First-principles data

Formula, Symmetry, Functional, Result
Tl2AcPu3O12, No. 12, r2SCAN+U, saturation magnetization 0.038 T
GdPaMn4Si4, No. 123, r2SCAN, saturation magnetization 0.52 T; electron spin polarisation at ε_F 0.0 %
V2RhIr3, No. 65, r2SCAN, saturation magnetization 0.12 T; electron spin polarisation at ε_F 34 %
C14H16FeN2O6, No. 14, r2SCAN+rVV10, saturation magnetization 0.13 T